According to DFT-PBEsol, Cs$_2$Li$_4$Br$_3$Cl$_3$ (I222) has an enthalpy of formation of -1.8 eV per atom.
At the optB88-vdW level, ZrTiSe$_4$ (P2/m) (uniaxial [010] strain of -3%) shows a calculated energy band gap of 0.0 eV.